DFT results

| Formula | Space group | System | Method | avg. transverse strain εT [%] |
|---|---|---|---|---|
| RbC8 | P6/mmm, No. 191 | ε_[0001] = +1%, uniaxial | LDA | -0.018 |
| RhCo4Ni | P3m1, No. 156 | ε_[1-100] = +2.25%, uniaxial | GGA-PBEsol | -0.595 |
| ordered MgS0.5Se0.5 | P4/mmm, No. 123 | ε_[110] = +0.75%, uniaxial | GGA-PBEsol | -0.158 |
| CdInAlO4 | R3m, No. 160 | ε_[11-20] = -1%, uniaxial | GGA-PBEsol | 0.332 |
| ordered Zr0.5Hf0.5Mo2N3 | P-3m1, No. 164 | ε_[0001] = -2%, uniaxial | GGA-PBEsol | 0.604 |
| wurtzite CdS | P63mc | +1.2% uniaxial strain along [0001] | GGA-PBEsol | -0.386 |
| Cu2CdSnO4 | P-3m1, No. 164 | ε_[1-100] = -2%, uniaxial | GGA-PBEsol | 0.561 |
| ScBi2GaO6 | R3, No. 146 | ε_[0001] = -1%, uniaxial | GGA-PBEsol | 0.170 |
| CoAg2Al | P3m1 | -0.75% uniaxial strain along [11-20] | GGA-PBEsol | 0.249 |
| 2H-SiC | P6_3mc, No. 186 | ε_[11-20] = -1.5%, uniaxial | GGA-PBEsol | 0.216 |
| Ti4CN3 | P4/mmm, No. 123 | ε_[001] = -2%, uniaxial | GGA-PBE | 0.409 |
| Nb4C3Si | P63/mmc | -1% uniaxial strain along [0001] | r²SCAN | 0.315 |